Computed values

| compound | symmetry | experiment | functional | shear elastic modulus [GPa] | E [GPa] | transverse contraction ratio | density [g/cm^3] | bulk modulus [GPa] | universal elastic anisotropy index |
|---|---|---|---|---|---|---|---|---|---|
| InO2Sn | R-3m | - | r²SCAN | 47.3 | 125 | 0.33 | 6.98 | 120 | 1.1 |
| wurtz-kesterite copper zinc silicon sulfide | - | Cu2ZnSiS4 (orthorhombic wurtz-stannite, Pmn21): density 3.97 g/cm³ (calculated from X-ray cell) | r²SCAN | 38.6 | 101 | 0.30 | 4.04 | 85.8 | 0.25 |
| Al2Cu3Pt3 | Pmmm | - | r²SCAN | 81.6 | 215 | 0.32 | 12.8 | 198 | 0.51 |
| In3La4Sc | I4/mmm | - | r²SCAN | 19.9 | 51.4 | 0.29 | 6.45 | 37.2 | 3.1 |